Formula & Space group & System & Method & Remark & Result & lab value \\
\hline
La2Pd4Al3Si & P-4m2 & - & PBEsol+DMFT & - & largest long-lived d-shell local moment in the paramagnetic state 0.014 μ_B; maximum instantaneous local moment of a d shell 0.693 μ_B; quasiparticle mass enhancement 1.003 & - \\
stannite Cu2ZnSiS4 & I-42m & (110) biaxial strain, ε = +1.6% & r2SCAN meta-GGA & - & lattice strain Δd/d_0 of the (110) planes -1.183 % & - \\
CdMnTe2 & Cm & (001) biaxial strain, ε = +2% & HSE06 hybrid DFT & - & magnetic moment 0.0 μ_B/atom & - \\
MgSc2Fe & P4/mmm & +1% biaxial strain in the (001) plane & DFT (PBEsol) & doubtful & mean Fermi velocity ⟨v_F⟩ 3.190 10⁵ m/s & - \\
Pb4CdS3Se2 & I4/mmm & +2.4% uniaxial strain along [001] & DFT (PBEsol) & - & mean atomic volume 26 Å³ per atom & - \\
Mg5Pt3 & Cmmm & - & HSE06 hybrid DFT & - & computed electronic band gap 0.0 eV & - \\
D022 NbAl3 & - & (110) biaxial strain, ε = +2% & revTPSS & - & computed electronic band gap 0.0 eV & unstrained NbAl3 (phase not stated): band gap 0 eV (metallic, no gap) \\
Y4Ir3Au & P4/mmm & at 1.5 GPa & r2SCAN meta-GGA & doubtful & density of electronic states g(E) within roughly 0.2 eV on either side of the Fermi level 0.381 states/eV per atom & - \\
MnZnGa4O8 & F-43m & (111) biaxial strain, ε = +2% & r2SCAN meta-GGA & - & mean atomic volume 11 Å³ per atom & - \\
C4H4GaI3N2 & P-1 & - & PET-MAD-S 1.6+D3(BJ) (machine-learned potential) & without LO-TO splitting & highest phonon wavenumber at q = 0 (without LO–TO splitting) 3186 cm^-1 & - \\
Sr4PBr5 & C2/m & - & r2SCAN meta-GGA & - & K_0 19 GPa & - \\
ReSTe & Cm & - & TASK & - & computed electronic band gap 0.0 eV & - \\
Co3RuNi4Si4 & Cc & - & DFT (PBEsol) & doubtful: the cells may be in different spin or electronic states, so their differences needn't come from the stated change & density of electronic states g(E) within roughly 0.4 eV on either side of the Fermi level 0.788 states/eV per atom & - \\
CeAsSb & P4/nmm & - & HSE12s+SOC & doubtful & density of electronic states g(E) within roughly 0.2 eV on either side of the Fermi level 0.269 states/eV per atom & - \\
BaMnCO3F2 & P63/m & AFM stacking of FM (0001) layers & r2SCAN meta-GGA & - & maximum spin magnetic moment on a single atom 4.309 μ_B; total energy relative to the ferromagnetically initialized calculation 0.01 meV per Mn atom & - \\
Pd7Al3 & C2/m & -1.6% biaxial strain in the (010) plane & r2SCAN meta-GGA & - & density of electronic states g(E) within roughly 0.2 eV on either side of the Fermi level 0.290 states/eV per atom; strain energy 5.150 meV atom⁻¹; average in-plane normal stress (+ tensile, − compressive) -3.657 GPa & - \\